the gas-phase dissociation In(OMe)3⁺ → In(OMe)2 + OCH3⁺ (rearranged) was studied in ωB97M-V//ωB97X-D3(BJ) (remark: not checked against measurements), where its dissociation energy (T = 0 K) equals 1.04 eV. the gas-phase dissociation POF⁺ → PO⁺ + F was studied in ωB97M-V//ωB97X-D3(BJ) (remark: not checked against measurements), where its dissociation energy (T = 0 K) equals 2.05 eV. Within ωB97M-V//ωB97X-D3(BJ), the gas-phase dissociation MoClI⁺ → MoI + Cl⁺ (remark: not checked against measurements) is found to have a dissociation energy (T = 0 K) of 8.33 eV. Within ωB97M-V//ωB97X-D3(BJ), the gas-phase dissociation SiMeCl2⁺ → SiMeCl + Cl⁺ (remark: not checked against measurements) is found to have a dissociation energy (T = 0 K) of 9.10 eV. the gas-phase dissociation Cu(acac)(NH3)⁺ → Cu(acac) + NH3⁺ (acac: acetylacetonato) was studied in ωB97M-V//ωB97X-D3(BJ) (remark: not checked against measurements; the double hybrid and the other functionals disagree), where its dissociation energy (T = 0 K) equals 4.69 eV. the gas-phase dissociation CoH(chd)⁻ → Co(chd) + H⁻ (chd: 1,3-cyclohexadiene) was studied in ωB97M-V//ωB97X-D3(BJ) (remark: not checked against measurements; a ground state's spin is unsure), where its dissociation energy (T = 0 K) equals 3.08 eV. the gas-phase dissociation AlH(AsH3)⁻ (rearranged) → Al(AsH3) + H⁻ was studied in ωB97M-V//ωB97X-D3(BJ) (remark: not checked against measurements), where its dissociation energy (T = 0 K) equals 4.35 eV. the gas-phase dissociation MeSH⁺ → SMe + H⁺ (parent molecule: methanethiol) was studied in ωB97M-V//ωB97X-D3(BJ) (remark: not checked against measurements), where its dissociation energy (T = 0 K) equals 7.77 eV.